{"formula": "ordered Sc₀.₆Al₀.₄N", "sg": "Immm, orthorhombic", "xc": "DFT-LDA", "heat of formation [eV atom⁻¹]": -2.00}
{"formula": "AgAl₇", "sg": "Pmmm, orthorhombic", "xc": "PET-OMAD-S (machine-learned potential)", "heat of formation [eV atom⁻¹]": 0.00}